First-principles data

Crystal  Symmetry  Case  Functional  Remark  Result
a-In-Ga-O (cation ratio In:Ga = 1:1)  -  O atom (bonded to 2 In and 2 Ga; 2.58 Å from the defect) at an O vacancy holding one H (charge +1; as H on metal; the missing O was bonded to 1 In and 3 Ga; nearest metals Ga at 1.8 Å, In at 2.0 Å, Ga at 2.5 Å, Ga at 2.7 Å and Ga at 3.0 Å)  HSE06 on r2SCAN geometries  such values missed their lab check; a learned potential made the glass  ¹⁷O NMR quadrupolar coupling parameter C_Q -3.06 MHz
sinoite (Si$_{2}$ON$_{2}$)  -  Ta$_{\mathrm{Si}}$  HSE06  this charge state isn't settled  d$_{min}$(Ta–O), q = +1 1.84 angstrom; displacement of Ta from the lattice site in charge state +1 0.12 angstrom; d$_{min}$(Ta–O), q = 0 1.87 angstrom; displacement of Ta from the lattice site in charge state 0 0.23 angstrom; d$_{min}$(Ta–O), q = -2 1.79 angstrom; displacement of Ta from the lattice site in charge state -2 0.69 angstrom
bct In  -  at the r2SCAN equilibrium geometry  LAK  -  product of bulk resistivity and electron mean free path for current along a, with constant mean free path 7.53 ×10⁻¹⁶ Ω m²; (ρ₀λ)_c, constant mean free path 6.87 ×10⁻¹⁶ Ω m²; product of bulk resistivity and electron mean free path ρ$_{0λ}$ (constant λ, conductivity averaged over directions) 7.29 ×10⁻¹⁶ Ω m²
NiAl  No. 221  unsupported (100) film with a thickness of 0.72 nm, made, thickness 5 atomic layers, two Al-terminated surfaces, plus an ordered top-side N adlayer, areal density 6.1 at./nm²  RPBE on rescaled r2SCAN geometries  not checked against measurements  energy of adsorption per nitrogen atom from 1/2 N$_{2}$, negative when bound, neglecting zero-point vibrations -0.69 eV
RuAl  No. 221  Pd$_{\mathrm{Al}}$  r2SCAN  not checked against measurements  defect formation energy of dissolved Pd, chemical potentials fixed by bulk Pd and bulk Al 2.40 eV
a-InGaZnO$_{4}$ at a low density of 5.24 g/cm³  -  hydroxyl's O at interstitial H (charge -1; with two electrons trapped on metals)  LAK ΔSCF on r2SCAN geometries  a learned potential made the glass; without the cell's charged background, about 0.2 eV higher per unit of positive charge; some sites may ionize in a larger cell; some sites aren't minima in HSE06; most sites include a lasting rearrangement of the glass; most sites are probably less stable than at charge +1  O 1s core-level shift (CLS) averaged over 32 sites and referenced to the mean O binding energy in the defect-free film 1.11 eV; ΔBE(O 1s) relative to the O mean in the defect-free film (min of 32 sites) 0.12 eV; highest O 1s core-level shift among 32 sites, relative to the mean O 1s binding energy of the defect-free film 1.83 eV; mean core-level binding-energy shift ΔE$_{B}$ of O 1s (3 sites bonded to 1 Ga and 1 Zn, zero at the O average of the defect-free film) 1.30 eV; mean core-level binding-energy shift ΔE$_{B}$ of O 1s (6 sites bonded to 2 In and 1 Zn, zero at the O average of the defect-free film) 1.44 eV; average O 1s binding energy shift of the 3 O atoms coordinated by 3 In, with respect to the O average in the defect-free film 1.34 eV
gas-phase dissociative ionization e⁻ + CuH(dmap) → CuH + dmap⁺ (rearranged) + 2 e⁻  -  dmap: 1-dimethylamino-2-propoxo  r2SCAN-D4//ωB97X-D3(BJ)  not checked against measurements  thermochemical threshold at 0 K 7.93 eV
amorphous HfO2 with 6.7 OH per nm²  -  reaction O-H* + Hf(MeCp)2Me2 → O-Hf(MeCp)2Me* + CH4 (Hf(MeCp)2Me2 = dimethylbis(methylcyclopentadienyl)hafnium) at a full inhibitor layer of (dimethylamino)trimethylsilane (bound by SiMe3(NMe2) + H* → SiC3H9* + C2H7N; 2.5 per nm²), 1.19 nm² cell, gas at 10 Pa  transition-state theory on rev-vdW-DF2//r2SCAN+rVV10  not checked against measurements; a surface atom is drawn up, over an unknown barrier; one patch of a glass that a learned potential made; with estimated vibrations  Arrhenius activation energy for desorption of the gaseous product at 250 °C 0.13 eV; log10 k$_{des}$ (k$_{des}$ in s⁻¹) for the gaseous product at 250 °C 11.7
a-In-Zn-O (cation ratio In:Zn = 1:2)  -  O atom (bonded to 2 In and 2 Zn at 1.99 to 2.14 Å), sample 2, generated by quenching, no defect introduced  HSE06 on r2SCAN geometries  such values missed their lab check; a learned potential made the glass; the sign means little, as η is near 1  ¹⁷O NMR quadrupolar coupling parameter C_Q 1.06 MHz
splitting of surface-bound SiN into adsorbed nitrogen and silicon atoms on Rh(111)  -  -  rev-vdW-DF2  this method missed its lab check  activation energy from the adsorbed reactant 0.29 eV
solid Ti(C18H24N2)(NMe2)2 (C18H24N2 has SMILES CC1(C)CC(C)(C)CC(c2ccc[n-]2)(c2ccc[n-]2)C1)  -  molecular solid, space group: P21/c, formula units per primitive cell: 4  PBE0-D4//rev-vdW-DF2  the same calculation in rev-vdW-DF2 missed its lab check on differences between like compounds  static sublimation energy without vibrational contributions 125.5 kJ/mol; approximate solid-to-gas enthalpy change at 298 K (static energy change − 2RT) 120.5 kJ/mol; D4 London dispersion contribution to the sublimation energy (no vibrations) 136.7 kJ/mol
α-cristobalite SiO2(101) with 4.9 single silanols per nm²  -  S atom (in C2H7HfO2S; bonded to H and Hf; accepting an H bond from O) of the adsorbed product of the step O-Hf(OMe)3* + H2S → O-Hf(OMe)2(SH)* + MeOH (earlier: Hf(OMe)4 monomer binds at O-H and loses OMe as MeOH), coverage 0.61 per nm²  r2SCAN ΔSCF on r2SCAN+rVV10 geometries  its lab check passed, but had no case like this; the product may have lower forms  S 2p3/2 XPS peak position on a binding-energy scale zeroed at the adsorbate-free surface's vacuum level and calibrated with one measured line 168.00 eV